{"formula": "(Zn, Hf)-codoped w-Al0.75Sc0.25N with Zn on 8.33% and Hf on 8.33% of cation sites", "case": "stress-free, Al28Sc12Hf4Zn4N48 SQS supercell, one configuration, monodomain", "xc": "GGA-PBEsol", "remark": "not checked against measurements", "stiffness matrix element C11 [GPa]": 284, "stiffness matrix element C12 [GPa]": 145, "stiffness matrix element C13 [GPa]": 132, "stiffness matrix element C33 [GPa]": 183, "stiffness matrix element C44 [GPa]": 89}
{"formula": "CH4 on clean α-Al2O3(0001)", "case": "undissociated, 0.73 molecules/nm²", "xc": "RPBE-D3//r²SCAN+rVV10", "adsorption energy, defined as E(adsorbate/surface) − E(surface) − E(free adsorbate) [eV]": -0.26}